DFT results

hybrid DFT (HSE06) predicts that the Hf-Co-Ga compound HfCo2Ga [No. 194] has a B0 of 180 GPa.

r2SCAN-L gives the magnesium aluminum hafnium oxide MgAl2HfO6 [No. 146] a conduction-band effective mass of 0.87 m_e.

hybrid DFT (HSE06) gives a neutral Cu-site vacancy (V_Cu) in Hf-Ir-Cu compound HfIrCu4 [No. 216] (vs. pure elements, 24 atoms/cell) (remark: doubtful: it includes the strain energy of another functional's geometry) a formation enthalpy of 0.82 eV.

mBEEF predicts that a (110)-cut slab of iron phosphide FeP4 (t ≈ 9 Å, outermost P atoms replaced with As) has an electron affinity of 4.30 eV.

SOGGA11 predicts that F substituting for O (site 3 of 9) in La3YSc2O9 [Cm] (1 in 27) has a net spin magnetization integrated over the cell of 1 μB and a maximum local spin moment of 0.092 μB.

hybrid DFT (HSE06) predicts that Si substituting for Ga (site 2 of 3) in Ba2PtPd3Ga4 [C222] (1 in 12) has a density of states within about 0.4 eV of the Fermi energy of 0.427 states/eV per atom.

TASK gives the lithium ruthenium fluoride LiRuF6 [No. 149] a calculated widest band gap in the vicinity of the Fermi level of 2.090 eV and a calculated gap between the highest occupied and lowest unoccupied levels of 2.090 eV.

HSE12s gives the titanium niobium germanide Ti2NbGe [No. 11] a density of states within about 0.4 eV of the Fermi energy of 0.556 states/eV per atom and an excess enthalpy over a mechanical mixture of Cmcm Ti3Ge and Cmcm Nb3Ge of 14.03 meV atom⁻¹.